[r2SCAN+rVV10] La6OsI10 (P-1): formation energy = -1.52 eV/atom
[PBE] Cs6Pd2Pt (Cmcm): calculated band gap = 1.06 eV
[HSE06] NaGdSiS4 (P21): calculated band gap = 3.78 eV
[r2SCAN+U] LiMoO2 (I41/amd): gain of the lowest order found, collinear or not, over the try's own = 0.0 meV per magnetic atom, gain of a non-collinear order with the crystal held = 13.2 meV per magnetic atom, gain of a non-collinear order over the lowest collinear one = 0.0 meV per magnetic atom, gain of a non-coplanar order over the lowest flat or collinear one = 0.0 meV per magnetic atom, lead of the lowest order, collinear or not, over parallel spins = 235 meV per magnetic atom, magnetisation with spins free to turn = 0.00 T
[PBE] rock-salt LiBr (Fm-3m): net magnetic moment = 0.00 μB/atom
[an optimally tuned hybrid with spin-orbit coupling] CsCaSb (P4/nmm): calculated band gap = 2.76 eV
[r²SCAN] Mn4Pt (C2/m): formation energy = -0.36 eV/atom
[r2SCANh] Cs2NbSF5 (I4mm): net magnetic moment = 0.00 μB/atom